DFT-r2SCAN run on low-density a-InGaZnO4 (ρ = 5.24 g/cm³), O atom (neighbours Ga at 1.86 Å (which has 4 O), Ga at 2.02 Å (5 O), In at 2.24 Å (6 O), In at 2.37 Å (5 O); 3.37 Å from the defect) at an O vacancy (charge 0; the missing O was bonded to 2 Ga and 1 Zn; nearest metals Zn at 1.5 Å, Ga at 1.5 Å, Ga at 2.6 Å, In at 3.3 Å and In at 3.8 Å) (remark: such values missed their lab check; a learned potential made the glass; includes a lasting rearrangement of the glass) finished: quadrupole coupling C_Q of ¹⁷O = -2.55 MHz, field-gradient asymmetry η = 0.65